Calculated properties

AM05 predicts that Hf4Zr6AlVN12 [C2] (remark: doubtful: it includes the strain energy of another functional's geometry) has a mixing energy relative to Hf2Zr3VN6 and Hf2Zr3AlN6 in the C2 structure of 4.398 meV/atom.